{"compound": "TaNbN2", "space_group": "P-6", "system": "+3% strain applied along the [0001] axis", "method": "PBE+rVV10L", "calculated E_gap [eV]": 0.00}